First-principles data

[r2SCAN] HfNi3Pt4 intermetallic (I4/mmm, tetragonal): mean atoms-in-molecules (AIM) basin volume for Hf = 11.3 Å^3, mean atoms-in-molecules (AIM) basin volume for Ni = 10.6 Å^3, mean atoms-in-molecules (AIM) basin volume for Pt = 17.5 Å^3
[r2SCAN] Sc2PtAs (Amm2): mean atoms-in-molecules (AIM) basin volume for Sc = 10.9 Å^3, mean atoms-in-molecules (AIM) basin volume for Pt = 28.3 Å^3, mean atoms-in-molecules (AIM) basin volume for As = 25.7 Å^3
[r2SCAN+rVV10] calcium telluride (CaTe) (P6_3/mmc, hexagonal): mean atoms-in-molecules (AIM) basin volume for Ca = 14.8 Å^3, mean atoms-in-molecules (AIM) basin volume for Te = 49.8 Å^3
[r2SCAN+rVV10] C18H10Cd2N4O12 (C2/m, monoclinic): mean atoms-in-molecules (AIM) basin volume for Cd = 14.3 Å^3, mean atoms-in-molecules (AIM) basin volume for C = 8.3 Å^3, mean atoms-in-molecules (AIM) basin volume for O = 16.1 Å^3, mean atoms-in-molecules (AIM) basin volume for N = 14.0 Å^3, mean atoms-in-molecules (AIM) basin volume for H = 4.1 Å^3
[r2SCAN+rVV10] C13H12F3IN2 (P-1): mean atoms-in-molecules (AIM) basin volume for C = 9.8 Å^3, mean atoms-in-molecules (AIM) basin volume for H = 6.5 Å^3, mean atoms-in-molecules (AIM) basin volume for N = 12.9 Å^3, mean atoms-in-molecules (AIM) basin volume for I = 41.6 Å^3, mean atoms-in-molecules (AIM) basin volume for F = 15.7 Å^3
[r2SCAN] ZrZn2Ge (zirconium zinc germanide) (I4/mmm, tetragonal): mean atoms-in-molecules (AIM) basin volume for Zr = 14.8 Å^3, mean atoms-in-molecules (AIM) basin volume for Zn = 15.8 Å^3, mean atoms-in-molecules (AIM) basin volume for Ge = 20.4 Å^3
[r2SCAN] SrCa3 intermetallic (C2/m, monoclinic): mean atoms-in-molecules (AIM) basin volume for Sr = 34.5 Å^3, mean atoms-in-molecules (AIM) basin volume for Ca = 50.3 Å^3
[r2SCAN] Na2UO4 (Cmmm): mean atoms-in-molecules (AIM) basin volume for Na = 8.9 Å^3, mean atoms-in-molecules (AIM) basin volume for U = 15.2 Å^3, mean atoms-in-molecules (AIM) basin volume for O = 18.4 Å^3